Task: estimate the PBEsol result for a neutral aluminum-on-gallium antisite (next to 1 Al and 3 Se) in a sheet of ordered Al₀.₆₂₅Ga₀.₃₇₅Te₀.₅Se₀.₅ (32-atom cell, μ_i = μ_i(pure element)).
Answer: formation energy E_f -0.13 eV

Task: estimate the PBE result for Nb₃AsP₂ in #8.
Answer: DOS near E_F (about ±0.4 eV) 0.268 states/eV per atom

Q: What does PBE give for Ni₂CoS₄ in #141?
A: The DOS near E_F (about ±0.4 eV) is 0.555 states/eV per atom.

Task: estimate the LDA result for Al₂CuCo in #123 (remark: doubtful: it includes the strain energy of another functional's geometry).
Answer: ΔE_f -0.46 eV per atom

Q: What does HSE06 give for ordered Ba₀.₅Sr₀.₅TiO₃ in #25?
A: The calculated maximum bandgap in the neighbourhood of the Fermi energy is 3.446 eV and the calculated E_gap (HOMO-LUMO) is 3.446 eV.
Experiment gives Ba0.5Sr0.5TiO3 (alloy, Pm-3m) an optical gap of 3.96 eV (film).

Task: estimate the PBE result for a neutral niobium vacancy in VNbO₅ in #9 (28-atom simulation cell) (remark: doubtful: the moment doesn't fit the electron count, so bands are partly filled on this k-mesh).
Answer: total spin magnetic moment of the cell 3.574 μ_B and largest single-site spin moment (m_max) 0.678 μ_B

Q: What does SevenNet-0 (machine-learned potential) give for ZrGaH3 in Cmcm?
A: The atomic volume is 10.2 Å3/atom.

Task: estimate the PBE result for a neutral Si vacancy (site 1 of 2) in GeSi3O8 in Cmmm (24-atom cell, from the pure elements).
Answer: formation energy E_f 13.45 eV